Simulation summary

the gas-phase ligand exchange RuF5 + Al(C2H5)3 → Ru(C2H5)F4 + Al(C2H5)2F
functional: ωB97X-D3(BJ)
Ru–C internuclear separation for the new bond in the first-listed product: 2.05 Å
first-product Mayer bond order for the newly created Ru–C bond: 0.97
charge on Ru in the first product from Hirshfeld population analysis: 0.87 e
distance between the newly bonded Al and F atoms in the second product: 1.67 Å
second-product Mayer bond order for the newly created Al–F bond: 1.06
q$_{Hirshfeld}$(Al) in product 2: 0.63 e

Mo (molybdenum) (Im$\bar{3}$m), Ru_Mo + C_i defect complex, 108 atoms in the defect-free supercell
functional: r²SCAN
Ru–C distance in the lowest-energy configuration found: 1.92 Å

intermediate of the gas-phase protolysis Ru(CH3)Cp(CO)2 + CH3OH → Ru(CH3O)Cp(CO)2 + CH4, singlet, in which the incoming O or N is bound to a CO's carbon
functional: ωB97X-D3(BJ)
d(Ru–C) for the bond broken by the reaction: 2.57 Å
Mayer bond order of the Ru–C bond broken in the reaction: 0.25
d(H–O) for the bond broken by the reaction: 2.93 Å
Mayer bond order of the H–O bond broken in the reaction: 0.00
distance between the Ru and O atoms that become bonded in the reaction: 2.88 Å
Mayer bond index of the Ru-O bond that the reaction creates: 0.00

gas-phase reaction Ru(CH$_2$CHCH$_2$)$_2$(cod) + SiH$_4$ → Ru(CH$_2$CHCH$_2$)(SiH$_3$)(cod) + CH$_3$CHCH$_2$, cod: 1,5-cyclooctadiene
functional: ωB97X-D3(BJ)
Ru–C bond distance (reacting bond, first reactant): 2.17 Å
first-reactant Mayer bond order for the Ru–C bond that undergoes reaction: 1.85
first reactant's Hirshfeld charge on ruthenium: 0.40 e
r(H-Si) for the reacting bond of reactant 2: 1.48 Å
second-reactant Mayer bond order for the H–Si bond that undergoes reaction: 0.96